DFT results

Zr-substituted Zn<sub>0.67</sub>Mg<sub>0.33</sub>O in the rocksalt structure (cation-site occupancy: 2.08% Zr, 2.08% compensating vacancies), fully relaxed, single Zn<sub>30</sub>Mg<sub>16</sub>ZrO<sub>48</sub> SQS by r2SCAN meta-GGA (remark: not checked against measurements) -> a 4.256 Å
hydroxyl-terminated hexagonal La<sub>2</sub>O<sub>3</sub>(0001) with a surface OH density of 10.0 nm⁻², surface O atom (bonded to H and 2 La, and to Zr of the adsorbate; level with the adsorbate-free surface's top heavy atom) beside the adsorbed product of the step O-Zr(NMe2)3* + H2O → O-Zr(NMe2)2(OH)* + HNMe2 (earlier: Zr(NMe2)4 binds at O-H and loses NMe2 as HNMe2), θ = 0.83 nm⁻² by PBEsol ΔSCF on r²SCAN+rVV10 geometries (remark: its lab check passed, but had no case like this; one of several forms of this termination; the surface is metastable, as it has a lower form; the substrate's O line converged slowly; the product may have lower forms; a little less sure, as it converged slowly) -> binding energy offset of the oxygen 1s photoemission peak from the substrate's own peak 2.37 eV